| formula | case | method | remark | result |
|---|---|---|---|---|
| amorphous In-Zn oxide (In:Zn = 5:1) | O atom (neighbours In at 2.05 Å (which has 4 O), In at 2.06 Å (6 O), In at 2.07 Å (6 O); 2.53 Å from the defect) at interstitial H (charge -1; as H on metal; nearest metals Zn at 1.6 Å, In at 1.9 Å, In at 2.9 Å, Zn at 3.1 Å and In at 3.5 Å) | LAK ΔSCF on r²SCAN geometries | not checked against measurements; a learned potential made the glass; usually not the lowest form at this charge; without the cell's charged background, about 0.2 eV higher per unit of positive charge | O 1s XPS binding energy shift vs. the mean over O atoms in the defect-free film -0.52 eV |
| F-43m InP host with germanium incorporated at 3.12% of the indium lattice positions (6.1×10²⁰ cm⁻³) | periodically arranged neutral dopants, cell fixed to the undoped r2SCAN+rVV10 one | r²SCAN | not checked against measurements | direction-averaged linear strain of the lattice at zero stress -0.078 %; relative change in lattice parameter per unit dopant concentration -1.28 Å^3; calculated band gap change due to dopant-induced lattice strain alone 0.014 eV |
| removal of a neutral OAc fragment from ZrCl3(OAc)⁺ in vacuum to leave ZrCl3⁺ | - | ωB97M-V//ωB97X-D3(BJ) | not checked against measurements | reaction energy for dissociation at 0 K 2.93 eV |
| sapphire (alumina) | silicon incorporated on the aluminum sublattice, q = -1 | r²SCAN | such values missed their lab check, which had only other elements | initial-state Al 2p BE shift vs. the perfect crystal (avg. of 3 atoms, 2.9 Å from defect center) -0.40 eV; initial-state ΔE_B(Al 2p), defective minus perfect crystal, for a single atom 3.0 Å from the defect centre (lower signed value of 2 site types there) -0.38 eV; initial-state ΔE_B(Al 2p) w.r.t. perfect crystal (one atom at r = 3.0 Å from defect center, higher-valued of 2 site types at this r) -0.11 eV; initial-state Al 2p BE shift vs. pristine bulk (one atom, 3.1 Å from defect center) -1.10 eV; initial-state Al 2p BE shift vs. the perfect crystal (avg. of 3 atoms, 4.0 Å from defect center) -0.72 eV |